DFT results

Task: estimate the MN12-SX result for RhNiCu$_{2}$Al$_{4}$ (Imma).
Answer: density of states within about 0.4 eV of the Fermi level 0.231 states/eV per atom

Q: What does rev-vdW-DF2 give for Y2Sc2O (P4/mmm)?
A: The volume is 21 Å³/atom.